r²SCAN run on Y2Ti2Co15 in R-3m finished: mean atomic volume = 13.0 A^3/atom
r²SCAN run on Sc4Mg3Au in P4/mmm finished: ⟨q_Bader⟩(Sc) = 1.12 e, ⟨q_Bader⟩(Mg) = -0.71 e, ⟨q_Bader⟩(Au) = -2.36 e
r²SCAN+U run on BaFeH2P3O11 in P1 finished: shortest H–O bond length = 0.99 Å, shortest P–O bond length = 1.50 Å, shortest Fe–O bond length = 1.94 Å, shortest Ba–O bond length = 2.73 Å
r²SCAN run on Y4Sn3 in I-43d finished: average Bader volume of Y = 18.2 Å^3, average Bader volume of Sn = 42.7 Å^3